When ordered GaSb0.125P0.875 (space group F-43m) (temperature: 300, mass of: Sb, mass: 31.0) is calculated with Boltzmann equation in r2SCAN, with Sb's mass set to 31, the directionally averaged κL at room temperature from the r2SCAN phonon BTE with one element's mass altered is 55.80 W m-1 K-1, the lattice thermal conductivity along the most conductive direction at room temperature (BTE, r2SCAN, atomic mass of one element changed) is 55.80 W m-1 K-1, the lattice thermal conductivity along the least conductive direction at room temperature (BTE, r2SCAN, one element's atomic mass modified) is 55.80 W m-1 K-1, the lattice thermal conductivity anisotropy κ_max/κ_min at room temperature with one element's mass changed (BTE, r2SCAN) is 1.00, the orientationally averaged lattice thermal conductivity κl at room temperature with monoisotopic elements and mass substitution on one species (Peierls–Boltzmann equation, r2SCAN) is 59.19 W m-1 K-1 and the mean phonon Γ/ω at room temperature (r2SCAN BTE, atomic mass of one species altered) is 0.61 %.
We ran r2SCAN meta-GGA on Sc3IrO6 (space group R-3) and found that its atomic volume is 11.7 Å³ per atom.